DFT results

Calculations on Sr3HfZr2O9 [Cmmm] with SevenNet-0 (machine-learned potential) yield a lowest optical phonon at the zone centre (negative if imaginary) of -111.2 cm⁻¹.
Calculations on cubic tripotassium antimonide (2 GPa) with PBE+D3 yield a lowest optical phonon at the zone centre (negative if imaginary) of 79.07 cm⁻¹.
Calculations on Hf3TiGe4 [Cmmm] with MACE-MPA-0 (machine-learned potential) yield a lowest optical phonon at the zone centre (negative if imaginary) of 67.48 cm⁻¹.
Calculations on VCoSi [F4̄3m] (+3% (001) biaxial strain, out-of-plane dimension fixed) with DFT (PBEsol) yield a lowest optical phonon at the zone centre (negative if imaginary) of 266.9 cm⁻¹.
With MACE-MPA-0 (machine-learned potential), we obtain for Pd3Zn3As2 [Pmm2] a lowest optical phonon at the zone centre (negative if imaginary) of -28.38 cm⁻¹.
Calculations on In2Au3Sn2 [C2/m] with PET-OMat-S (machine-learned potential) (remark: doubtful: it relaxed to a cell whose proportions differ from the given one's by over 8%) yield a lowest optical phonon at the zone centre (negative if imaginary) of 28.06 cm⁻¹.
With BLYP, we obtain for ordered PbS₀.₅Se₀.₅ [P4/mmm] (uniaxial strain ε = +3% along [001]) a lowest optical phonon at the zone centre (negative if imaginary) of -83.91 cm⁻¹.
Calculations on TaVRe₂ [P2/m] with PET-MAD-S 1.6 (machine-learned potential) yield a lowest optical phonon at the zone centre (negative if imaginary) of 99.01 cm⁻¹.
With PET-OMat-S (machine-learned potential), we obtain for Sc4Y3N7 [Cm] a lowest optical phonon at the zone centre (negative if imaginary) of 90.91 cm⁻¹.
Calculations on Cu2O [Pn-3m] (+1.5% uniaxial strain along [001]) with LDA+U yield a lowest optical phonon at the zone centre (negative if imaginary) of 61.53 cm⁻¹.
Calculations on hexagonal-diamond germanium (-2.4% equibiaxial strain in (0001)) with DFT-LDA yield a lowest optical phonon at the zone centre (negative if imaginary) of 54.78 cm⁻¹.
Calculations on Al4Se3S [P3m1] with PET-MAD-S 1.6+D3(BJ) (machine-learned potential) yield a lowest optical phonon at the zone centre (negative if imaginary) of 21.62 cm⁻¹.
With SevenNet-l3i5+D3(BJ) (machine-learned potential), we obtain for tetradymite-type Sb₂SeTe₂ (+2% equibiaxial strain in (0001)) a lowest optical phonon at the zone centre (negative if imaginary) of 42.74 cm⁻¹.
With GFN1-xTB (tight binding), we obtain for TiMo₂ReS₈ [Imm2] (remark: doubtful: it relaxed to a cell whose proportions differ from the given one's by over 8%) a lowest optical phonon at the zone centre (negative if imaginary) of 17.30 cm⁻¹.
Calculations on LiCd [Fd3̄m] (using the LiAl cell parameters) with PET-OMat-S (machine-learned potential) yield a lowest optical phonon at the zone centre (negative if imaginary) of 157.9 cm⁻¹.
With DFT-LDA, we obtain for AlBAs₂ [R3m] a lowest optical phonon at the zone centre (negative if imaginary) of 89.36 cm⁻¹.
Calculations on ordered Ta₀.₅Nb₀.₅W [F4̄3m] with DFT (PBE) yield a lowest optical phonon at the zone centre (negative if imaginary) of 158.2 cm⁻¹.
Calculations on elemental sulfur [P3₂21] (uniaxial strain ε = +3% along [11̄00]) with PET-MAD-S 1.6+D3(BJ) (machine-learned potential) yield a lowest optical phonon at the zone centre (negative if imaginary) of 114.4 cm⁻¹.
With DFT (PBEsol), we obtain for Al3P2As [P3m1] (+0.75% uniaxial strain along [0001]) a lowest optical phonon at the zone centre (negative if imaginary) of 74.91 cm⁻¹.
Calculations on NaLiCl2 [P4/mmm] (-3% biaxial strain in the (001) plane) with DFT (PBE) (remark: doubtful) yield a lowest optical phonon at the zone centre (negative if imaginary) of -87.96 cm⁻¹.
With PET-OMat-S+D3(BJ) (machine-learned potential), we obtain for ZrSiC₂ [P3m1] a lowest optical phonon at the zone centre (negative if imaginary) of 37.01 cm⁻¹.
Calculations on Cs₂CuYBr₆ [Fm3̄m] with r2SCAN+SOC yield a lowest optical phonon at the zone centre (negative if imaginary) of 26.44 cm⁻¹.
With revPBE, we obtain for a 2D form of tungsten(IV) sulfide (strained -2% along both in-plane axes) a lowest optical phonon at the zone centre (negative if imaginary) of 288.8 cm⁻¹.
Calculations on ordered AlAs₀.₅Sb₀.₅ [P4̄m2] with r2SCAN+D3(BJ) yield a lowest optical phonon at the zone centre (negative if imaginary) of 85.71 cm⁻¹.